Calculated properties

At the r2SCAN level, PdPtFe2 (Cmmm) shows a N(E) within ~0.2 eV of EF of 0.578 states/eV per atom, a mean carrier speed at the Fermi energy of 4.802 10⁵ m/s, a spin polarisation in the vicinity of the Fermi level of -52.97 % and a maximum atom-resolved spin moment of 3.172 Bohr magnetons.

At the revTPSS level, AgMo (Cmmm) (-1.5% uniaxial strain along [100]) shows a N(E) within ~0.2 eV of EF of 0.661 states/eV per atom and a mean carrier speed at the Fermi energy of 5.669 10⁵ m/s.

At the PBE level, WVSSe3 (P3m1) (+2% biaxial strain in the (0001) plane) shows a N(E) within ~0.2 eV of EF of 0.172 states/eV per atom, a spin polarisation in the vicinity of the Fermi level of -46.75 % and a maximum atom-resolved spin moment of 1.147 Bohr magnetons.

At the PBE+D3(BJ) level, mitrofanovite Pt3Te4 shows a N(E) within ~0.2 eV of EF of 0.324 states/eV per atom.